First-principles data

Ni8Zn3Hg3Ge2 (Amm2) / OFR2 / DOS near E<sub>F</sub> (about ±0.4 eV) 0.582 states/eV per atom